compound & space group & theory & result \\
\hline
Fe1 Nb2 V3 & P6_3/mmc & DFT-r2SCAN & nearest neighbours (V–V) 2.48 Å; nearest neighbours (V–Fe) 2.49 Å; nearest neighbours (Nb–V) 2.87 Å \\
Ba1 F1 Te1 & C2/m & r²SCAN+rVV10 & mean Bader basin volume (Ba) 25.5 Å³; mean Bader basin volume (Te) 42.5 Å³; mean Bader basin volume (F) 14.8 Å³ \\
Mn5 Mo1 V6 & Immm & DFT-r2SCAN & states at the Fermi level per eV per atom of its element (V 3d) 0.52; states at the Fermi level per eV per atom of its element (Mo 4d) 0.16; states at the Fermi level per eV per atom of its element (Mn 3d) 0.27 \\
B2 Ca1 Mn1 O5 & P2_1/c & r²SCAN+U & distance to the next valence band of its spin 0.00 eV \\
ScZrF6 & Fm-3m & DFT-r2SCAN & mean interband ε2 from 800 to 2500 nm 0.30 \\
Ge1 Pd1 Te3 & C2/m & r²SCAN+rVV10 & elastic constant (C46) 3.2 GPa \\
Al5 Mn3 & I4/mmm & DFT-r2SCAN & unscreened plasma energy of free electrons 3.60 eV; least unscreened plasma energy over polarisations 3.47 eV; lowest plasmon 17.42 eV; sunlight absorbed by an opaque piece 42 %; daylight through a 10 nm film 18 %; width of hyperbolic range 0.00 eV \\
Mo1 Ni1 Pt2 & Pmmn & DFT-r2SCAN & electrons per atom (filled shells, Mo 4d) 5.2; band centre from the Fermi level (filled shells, Mo 4d) -3.48 eV; electrons per atom (filled shells, Ni 3d) 8.8; band centre from the Fermi level (filled shells, Ni 3d) -1.89 eV; electrons per atom (filled shells, Pt 5d) 8.8; band centre from the Fermi level (filled shells, Pt 5d) -4.35 eV \\
LiCaBrCl2 & P21/m & r²SCAN + SOC & r2SCAN gap with the coupling 5.71 eV \\
EuCd2 & Imma & DFT-r2SCAN & mean Bader charge (Eu) 1.24 e; mean Bader charge (Cd) -0.62 e \\
SrCa14La & P4/mmm & DFT-r2SCAN & mean Bader charge (Sr) 0.83 e; mean Bader charge (Ca) 0.21 e; mean Bader charge (La) -3.80 e \\
Na3BO3 & P21/c & DFT-r2SCAN & mean Bader charge (Na) 0.87 e; mean Bader charge (B) 2.37 e; mean Bader charge (O) -1.66 e \\